Simulation summary

L12 MnPt3 (space group Pm-3m)
functional: HSE12s
calculated E_gap: 0.00 eV

ZnAgSb (space group P4/nmm)
functional: HSE06 hybrid DFT
calculated E_gap: 0.00 eV

Hf₃STe₅ (space group P3m1)
functional: BEEF-vdW
calculated E_gap: 0.00 eV

ScCdPt₂In₂ (space group P4̄m2)
functional: r2SCAN meta-GGA
calculated E_gap: 0.00 eV